DFT results

the reaction CH3OH* + F* → CH3O* + HF* on Rh(111) / r2SCAN+rVV10//rev-vdW-DF2 (remark: not checked against measurements; the slab's lower magnetic state isn't used) / reaction energy with each species adsorbed separately 0.17 eV
amorphous SiO₂ surface with 4.1 fluorine atoms per square nanometer, etch step (*O)2SiF2 + HF(g) + H2O(g) → (*O)SiF3 + *OH + H2O(g) (HF breaking the Si-O back bond, with H2O as the proton's relay), Si site, starting coordination 2 F (1.56, 1.58 Å) + 2 O (1.60, 1.61 Å), rupture of the 1.61 Å bond, lateral cell area 1.45 nm² / HSE06-D3(BJ)//r2SCAN+rVV10 with a ωB97M-V cluster correction (remark: r2SCAN+rVV10 missed its lab check on barriers; one patch of a glass that a learned potential made; one site of one small amorphous model; the surface is metastable, as it has a lower form) / activation energy from the adsorbed state 0.36 eV / TS energy relative to isolated reactants -0.52 eV / backward barrier from the surface-bound products 0.37 eV / maximum energy increase from any state to any later state along the reaction path, counting desorption 0.55 eV